{"compound": "Ti₂TaV₃C₄", "space_group": "P-3m1, No. 164", "system": "at 12 GPa", "method": "r²SCAN", "lattice parameter a [Å]": 2.989, "length of lattice vector c [Å]": 14.22, "mass per unit volume [g/cm³]": 7.207, "average distance from each atom to its closest neighbor [Å]": 2.037, "shortest Ta–neighbor distance in the first coordination shell [Å]": 2.200, "longest center-to-vertex distance in the Ta coordination polyhedron [Å]": 2.200}
{"compound": "Mn₅FeC₂", "space_group": "Pmn2₁, No. 31", "system": "at 2 GPa", "method": "GGA-PBEsol", "mean density of states in a window of roughly ±0.4 eV centred on EF [states/eV per atom]": 1.139}